| formula | case | method | remark | minimum Pd–Pd distance within the cluster [Å] | shortest bond length to surface N [Å] | overall charge state of the cluster from Bader charge analysis [e] | sum of the Hirshfeld spin moments of the cluster atoms [μB] | energy to detach the cluster from the support with its shape held frozen (positive if bound) [eV] |
|---|---|---|---|---|---|---|---|---|
| a 6-atom Pd cluster on bare β-Si3N4(0001) | lowest heaped or upright form | r2SCAN+rVV10 | the surface is metastable, as it has a lower form | 2.61 | 2.02 | -0.14 | 0.0 | 15.30 |